Computed values

At the DFT-r2SCAN level, V_Eu× in EuHgSnS4 (Ama2, no. 40) (simulation box of 28 atoms) shows a N(E) within ~0.4 eV of E_F of 0.556 states/eV per atom, a spin polarization P close to the Fermi level of 58.97 %, a total spin moment m_s of the cell of 19.17 μ_B and a largest atomic spin magnetic moment of 6.618 μ_B.
At the OFR2 level, L12 AuAg3 (Pm-3m, no. 221) shows a N(E) within ~0.4 eV of E_F of 0.273 states/eV per atom.
At the DFT-PBEsol level, TaNi2Al3 (P4/mmm) shows a N(E) within ~0.2 eV of E_F of 0.391 states/eV per atom, an isotropic shear modulus μ (Hill approximation) of 87.45 GPa, an E_VRH of 224.2 GPa, a C11 of 280.0 GPa, a C12 of 103.7 GPa and a C13 of 140.2 GPa.
According to DFT (LDA), Ni_Al in CaTi2O4-type MgAl2O4 (sublattice concentration 1/20) has a total spin moment m_s of the cell of 1 μ_B and a largest atomic spin magnetic moment of 0.716 μ_B.
According to SG4, H_i× in Ru2NiB2 (P4/mbm, no. 127) (40-atom supercell, referenced to the pure elements) (remark: doubtful: it includes the strain energy of another functional's geometry) has a defect formation enthalpy ΔH_f of 0.35 eV.
According to DFT-HSE06, Ba3Ag7In2 (R-3m) (remark: doubtful: it includes the strain energy of another functional's geometry) has a ΔH_f of -0.18 eV/atom.
At the DFT-HSE06 level, Ta6Zn7(10-11) (R-3m, no. 166) (film thickness 8.5 Å) shows a theoretical energy gap of 0.00 eV.
According to optB88-vdW, V_In× (4-fold site) in Sr3In7Ga4 (P-1, no. 2) (simulation box of 28 atoms) has a N(E) within ~0.4 eV of E_F of 0.389 states/eV per atom.